First-principles data

Ta<sub>2</sub>W<sub>2</sub>Mo (No. 42) by EAM (force field) (remark: without LO-TO splitting) => highest zone-center phonon frequency 238 cm-1